- Ti_3 on hydroxylated α-Al2O3(0001) (15.3 bridging OH nm⁻²), lowest form found, including any reaction with the surface: r2SCAN+rVV10 (remark: it reacts with the surface, and a lower structure may well be missing) Bader net charge on the supported cluster (positive = electron-deficient) 4.94 e, sum of the Hirshfeld spin moments of the cluster atoms 0.2 Bohr magnetons, cluster–support adhesion energy, E_adh (gas-phase cluster fixed in the adsorbed geometry as reference, positive for binding) 13.22 eV